DFT results

Within r2SCAN-L, B2 CoGa (No. 221) (uniaxial [001] strain of +3.6%, laterally clamped) (remark: doubtful: the average over energy may be far from the value at the Fermi level itself, and can even change the other way) is found to have a density of states N(E) averaged over approximately EF ± 0.2 eV of 0.619 states/eV per atom.